{"formula": "clean Si(001)-(2×1) modelled with a four-dimer supercell", "case": "reaction BH3(g) → BH2* + H* (dissociative adsorption) at the two atoms of one dimer (bare Si and bare Si), A = 1.18 nm² per surface cell", "xc": "rev-vdW-DF2//r²SCAN+rVV10", "remark": "r2SCAN+rVV10 missed its lab check on barriers", "activation energy from the adsorbed state [eV]": 0.06, "saddle-point energy relative to the separated reactants [eV]": -1.89, "reverse barrier [eV]": 0.04}
{"formula": "amorphous SiO2 surface bearing 4.1 OH per square nanometre", "case": "etch step (*O)2Si(OH)2 + HCl(g) → (*O)SiCl(OH)2 + *OH (HCl breaking the Si-O back bond), initial d(Si–O) = 1.60, 1.63, 1.64, 1.64 Å at one Si site, 1.45 nm² supercell", "xc": "rev-vdW-DF2//r²SCAN+rVV10", "remark": "r2SCAN+rVV10 missed its lab check on barriers; one patch of a glass that a learned potential made; one site of one small amorphous model; the surface is metastable, as it has a lower form", "activation energy from the adsorbed state [eV]": 1.34, "transition-state energy vs. reactants at infinite separation [eV]": 1.05, "reverse barrier [eV]": 1.06, "max_(i<j) (Ej − Ei) along the reaction path [eV]": 1.34}
{"formula": "H-terminated Si(001)-(2×1) with one monolayer of Ge on top, bare only at the reaction site", "case": "reaction SnH2* → Sn* + H2(g) (elimination from an adsorbed fragment; the group's H leaves with one of its own H atoms) bridging neighbouring atoms of two dimers in one row (Ge and Ge), A = 2.36 nm² per surface cell", "xc": "HSE06-D3(BJ)//r²SCAN+rVV10 with a ωB97M-V cluster correction", "remark": "not checked against measurements", "activation energy [eV]": 1.83, "reverse reaction barrier relative to the adsorbed product state [eV]": 1.39}